We ran r²SCAN ΔSCF on a Pt atom (bonded to 1 O at 2.10 Å and 9 Pt at 2.72 to 2.88 Å; in the electrode's outer plane) in a stack of amorphous ZrO2 between Pt(111) electrodes (remark: atoms' shifts narrowly missed their lab check; one small model of the interface) and found that its Pt 4f CLS vs. mean BE inside the electrode is 0.45 eV.
We ran LAK ΔSCF on r²SCAN geometries on a Pt atom (bonded to 9 Pt at 2.71 to 3.12 Å and 1 Hf at 2.80 Å; 0.3 Å outside the electrode's outer plane) in a stack of monoclinic HfO2(010) between Pt(111) electrodes (remark: atoms' shifts narrowly missed their lab check; one small model of the interface) and found that its Pt 4f CLS vs. mean BE inside the electrode is 0.11 eV.
We ran LAK ΔSCF on r²SCAN geometries on a Pt atom (bonded to 1 Al at 2.45 Å and 9 Pt at 2.68 to 2.97 Å; in the electrode's outer plane) in a stack of Pt(111)/amorphous Al$_{2}$O$_{3}$/Pt(111) stack (remark: atoms' shifts narrowly missed their lab check; one small model of the interface) and found that its Pt 4f CLS vs. mean BE inside the electrode is 0.18 eV.
When Pt$_{\mathrm{i}}$ in β-Si$_{3}$N$_{4}$ (P6$_{3}$/m, #176) (charge -2, atom: Pt with 5 Si at 2.47 to 3.10 Å and 9 N at 2.65 to 2.97 Å, part of the defect) is calculated with HSE06 ΔSCF on r²SCAN geometries (remark: such values missed their lab check, which had only other elements), the ΔE$_{B}$(Pt 4f) relative to Pt_Si (q = 0) is -5.81 eV.